{"formula": "⅔ P + ⅓ Cl on Si(111) at +1.2% strain", "xc": "VASP (PBE)", "surface grafting energy [eV per site]": -0.134, "ionization energy [eV]": 5.51, "electron affinity χs [eV]": 5.02}